Calculated properties

formula  case  method  remark  base-10 logarithm of the reactive sticking coefficient at 300 °C
the reaction Ir(C2H4)2(acac)* → Ir(C2H4)2* + acac* on Ir(211) precovered with 2.2 Si per nm²  1.82 nm² cell, acac: acetylacetonate  harmonic transition-state theory on r2SCAN+rVV10//rev-vdW-DF2  the same calculation in rev-vdW-DF2 missed its lab check on clean surfaces' barriers; may be too fast, as any rise to the separated fragments isn't counted  0.0